DFT (PBEsol) run on LaIn2NC2 (P-3m1) finished: lowest Γ-point phonon frequency excluding acoustic modes (imaginary reported as negative) = -192.9 cm⁻¹
PET-OMat-S (machine-learned potential) run on GaAl4N2P3 (I-4m2), +1.6% biaxial strain in the (001) plane finished: lowest Γ-point phonon frequency excluding acoustic modes (imaginary reported as negative) = 94.32 cm⁻¹
SevenNet-0 (machine-learned potential) run on trigonal BaSi2 (P-3m1, no. 164) (remark: doubtful: it relaxed to a cell whose proportions differ from the given one's by over 8%) finished: lowest Γ-point phonon frequency excluding acoustic modes (imaginary reported as negative) = 74.59 cm⁻¹
DFT (r2SCAN) run on rhombohedral CsFeF6 (R-3m, no. 166) finished: lowest Γ-point phonon frequency excluding acoustic modes (imaginary reported as negative) = -37.46 cm⁻¹
DFT (PBEsol) run on rhombohedral InGa2BSb4 (R3m, no. 160) finished: lowest Γ-point phonon frequency excluding acoustic modes (imaginary reported as negative) = 29.63 cm⁻¹
DFT (PBEsol) run on orthorhombic In4P3Bi (Amm2, no. 38), constrained to the In4As3Bi lattice finished: lowest Γ-point phonon frequency excluding acoustic modes (imaginary reported as negative) = 28.93 cm⁻¹
DFT (PBEsol) run on Cs2K2ZnP2 (R-3m), +0.75% biaxial strain in the (11-20) plane finished: lowest Γ-point phonon frequency excluding acoustic modes (imaginary reported as negative) = 40.48 cm⁻¹
DFT (PBEsol) run on monoclinic ordered Mg0.6Zn0.4S (C2/m, no. 12) finished: lowest Γ-point phonon frequency excluding acoustic modes (imaginary reported as negative) = 69.98 cm⁻¹, average ε∞ = 7.086, long-wavelength refractive index n∞ averaged over polarisation directions = 2.662
DFT (r2SCAN) run on cubic BaFeO3 (Pm-3m, no. 221), biaxially strained by +2.4% in the (111) plane, cell otherwise fixed finished: lowest Γ-point phonon frequency excluding acoustic modes (imaginary reported as negative) = -179.5 cm⁻¹
rVV10 run on rhombohedral ScSb3Se2Te4 (R3m, no. 160) finished: lowest Γ-point phonon frequency excluding acoustic modes (imaginary reported as negative) = 19.68 cm⁻¹
DFT (PBEsol) run on rhombohedral Nb2W2C3 (R3m, no. 160) finished: lowest Γ-point phonon frequency excluding acoustic modes (imaginary reported as negative) = 84.43 cm⁻¹, phonon-limited basal-plane resistivity at room temperature = 38.26 micro-ohm cm, phonon contribution to the c-axis resistivity at room temperature = 73.22 micro-ohm cm, λe-ph = 0.607, electron mean free path λ (300 K) = 3.451 nm
PET-OMAD-S (machine-learned potential) run on galena (PbS) (Fm-3m, no. 225), biaxially strained by +1% in the (111) plane finished: lowest Γ-point phonon frequency excluding acoustic modes (imaginary reported as negative) = 60.52 cm⁻¹
PET-OMat-S (machine-learned potential) run on tetragonal Fe5Ni (P4/mmm, no. 123), uniaxially strained by +3% along [001] (remark: not the ground state) finished: lowest Γ-point phonon frequency excluding acoustic modes (imaginary reported as negative) = 73.59 cm⁻¹
DFT (PBEsol) run on Ba3SrO4 (Pm-3m), +1.5% shear strain between [110] and [001] finished: lowest Γ-point phonon frequency excluding acoustic modes (imaginary reported as negative) = -90.05 cm⁻¹, average ε∞ = 4.195, long-wavelength refractive index n∞ averaged over polarisation directions = 2.048
PET-OMAD-S (machine-learned potential) run on rhombohedral TaNbMoP3 (R3, no. 146) finished: lowest Γ-point phonon frequency excluding acoustic modes (imaginary reported as negative) = 162.7 cm⁻¹
DFT (r2SCAN) run on rhombohedral SrRuCdH6 (R3m, no. 160) finished: lowest Γ-point phonon frequency excluding acoustic modes (imaginary reported as negative) = 95.61 cm⁻¹